First-principles data

[DFT-PBEsol] CsCl-type cobalt monoaluminide: density of states within about 0.2 eV of the Fermi level = 0.490 states/eV per atom, mean Fermi velocity = 3.107 10⁵ m/s, shear modulus (Hill average) = 118.9 GPa, Young's modulus (Hill average) = 296.2 GPa, elastic constant C11 = 303.7 GPa, elastic constant C12 = 139.6 GPa [observed: Young's modulus = 300 GPa (B2, 250 K)]
[DFT-PBE] monoclinic Ga2B3N3Sb2 in #8: volume = 13.6 Å³ per atom